Simulation summary

At the HSE06@PBE level, TaAgCs2S4 (Fddd, no. 70) shows a calculated lowest direct band-gap energy E_dir of 3.831 eV. At the PBE level, HfGeN2 (P4/mmm, no. 123) shows a density of states within about 0.2 eV of the Fermi energy of 0.355 states/eV per atom and a Fermi-surface average of v_F of 6.999 10⁵ m/s. According to PBE, chalcopyrite GaCuTe2 has a lowest zone-center optical phonon frequency (negative if imaginary) of 56.04 1/cm. According to RPBE, ZnMgO2 (P3m1, no. 156) has a volume per atom of 12.8 Å³ per atom.